{"formula": "amorphous InGaZnO4 with a low mass density of 5.53 g cm⁻³", "case": "Ga atom (bonded to 4 O; 3.51 Å from the defect) at an O vacancy holding one H (charge -1; as H on metal; the missing O was bonded to 1 Ga and 2 Zn; nearest metals Ga at 1.8 Å, Zn at 2.1 Å, Zn at 2.6 Å, In at 2.9 Å and Ga at 3.1 Å)", "xc": "HSE06 on r2SCAN geometries", "remark": "such values missed their lab check; a learned potential made the glass; the structure isn't a minimum in HSE06; it may ionize in a larger cell; metals trap two of the electrons, and in HSE06 such forms are almost never as stable as charge +1; includes a lasting rearrangement of the glass", "quadrupole coupling C_Q of ⁷¹Ga [MHz]": -21.3}